Simulation summary

At the CHGNet 0.3.0 (machine-learned potential) level, Ba3SrNi2P2O12 (P-4m2) shows a G_VRH of 61.02 GPa, a modulus of elasticity (Hill average) of 161.9 GPa, an elastic modulus C11 of 259.9 GPa, an elastic modulus C12 of 78.95 GPa, an elastic modulus C13 of 132.9 GPa and an elastic modulus C33 of 189.3 GPa.
According to PBEsol+SOC, Sr2UCu2S5 (C2/m) (uniaxial [001] strain of +2%) has a magnetic moment per atom of 0.2 μ_B/atom.
According to DFT-r2SCAN, SrCoCuGa2 (P4/mmm) has a density of 5.986 g/cm^3, a mean NN distance of 2.462 Å, a unit-cell parameter a of 4.488 Å, a c of 4.815 Å and an average distance from the Cu site to its 2 nearest neighbors of 2.408 Å.
According to r²SCAN+SOC, La2BiTe (Pmmm) has a theoretical bandgap energy of 0.0 eV.